Calculations on an O atom (bonded to 1 Si at 1.61 Å and 2 Al at 1.83 to 1.97 Å; bonded to the added Si; 3.8 Å into the amorphous Al2O3 from the electrode's outer plane) at Si on Al's site (3.1 Å into the amorphous Al2O3 from the electrode's outer plane) in a stack of W(110)/amorphous Al₂O₃/W(110) with an excess of 6.2 O atoms nm⁻² with LAK ΔSCF on r²SCAN geometries (remark: atoms' shifts narrowly missed their lab check; one small model of the interface; the stack has a lower, rebuilt form; includes a wider rearrangement of the stack; the shift's zero is unsure by a few tenths of an eV) yield an O 1s binding energy shift with respect to the average in defect-free amorphous Al₂O₃ at 3–5.5 Å from the metal of 0.83 eV.